| Formula | System | Functional | Remark | Activation barrier from reactants adsorbed at infinite separation [eV] |
|---|---|---|---|---|
| the reaction PhEt* + O* → cyclo[C(CHCH3)CHCHCHCHCH]* + OH* on Ru(0001) | PhEt: ethylbenzene | rev-vdW-DF2 | this method missed its lab check; a lower path, on which other bonds change too, may exist | 1.44 |
| NbCl5* + SiI3* -> NbCl4* + SiClI3* on Si-terminated NbSi2 (10-12) | - | rev-vdW-DF2 | this method missed its lab check; a lower path, on which other bonds change too, may exist; further bonds break past the saddle | 1.08 |
| Rh(CH2CHCH2)(CO)2* + O* → Rh(CH2CHCH2)(CO)* + CO2* on Rh(211) | - | r²SCAN+rVV10//rev-vdW-DF2 | the same calculation in rev-vdW-DF2 missed its lab check; the saddle is only one stage's, and another may be higher; DFT didn't follow the whole path; the slab's lower magnetic state isn't used | 1.56 |
| the reaction Mo(C6H6)2* + O* → Mo(cyclo[CCHCHCHCHCH])(C6H6)* + OH* on Mo(110) precovered with 9.1 O per nm² | 1.75 nm² cell | optB88-vdW//rev-vdW-DF2 | the same calculation in rev-vdW-DF2 missed its lab check on clean surfaces' barriers; the barrier may be far too high, as the path may not begin at the reactant's lowest pose | 1.71 |
| SiCH3* + H* → CH4* + Si* on the silicon-terminated (112) surface of tetragonal MoSi2 | - | RPBE//rev-vdW-DF2 | the surface itself rearranges | 2.14 |
| Al(C2H5)3Br + ScBr2 → Al(C2H5)2Br + Sc(C2H5)Br2 reaction with all species adsorbed on Al/Sc-terminated Al3Sc(111) | - | RPBE//rev-vdW-DF2 | the saddle is only one stage's, and another may be higher; DFT didn't follow the whole path | 0.39 |
| the reaction CH2C(O)CHC(O)CHO* + O* → CH2C(O)CHC(O)CO* + OH* on Cu(111) | - | RPBE//rev-vdW-DF2 | - | 0.53 |
| reaction Ta(N(CH3)2)3(NH)* + H* → Ta(N(CH3)2)2(NH)* + HN(CH3)2* on N-terminated ε-TaN(10-11) | - | r²SCAN+rVV10//rev-vdW-DF2 | the same calculation in rev-vdW-DF2 missed its lab check; the saddle is only one stage's, and another may be higher; a much lower path may exist; DFT didn't follow the whole path | 2.08 |
| the reaction NH3* + F* → NH2* + HF* on Ir(111) | - | rev-vdW-DF2 | this method missed its lab check; a lower minimum lies just before the saddle | 0.84 |
| the reaction iPr-amd* + H2O* → HiPr-amd* + OH* on Co(0001) | HiPr-amd: N,N'-diisopropylacetamidine, iPr-amd: N,N'-diisopropylacetamidinate | rev-vdW-DF2 | this method missed its lab check | 0.35 |
| reaction Ti(N(CH3)2)3(Cp)* + H* → Ti(N(CH3)2)2(Cp)* + HN(CH3)2* on Si-terminated C54-TiSi2(111) | - | r²SCAN+rVV10//rev-vdW-DF2 | the same calculation in rev-vdW-DF2 missed its lab check; the saddle is only one stage's, and another may be higher; DFT didn't follow the whole path | 0.92 |
| reaction Rh(CH2CHCH2)3* + H* → Rh(CH2CHCH2)2* + CH3CHCH2* on the Al/Rh-terminated RhAl(110) surface | - | r²SCAN+rVV10//rev-vdW-DF2 | the same calculation in rev-vdW-DF2 missed its lab check; the saddle is only one stage's, and another may be higher; DFT didn't follow the whole path | 1.03 |